Calculated properties

mBEEF gives In substituting for Ru in B2 RuAl in Pm-3m (1 in 16) a substitution energy of 1.00 eV.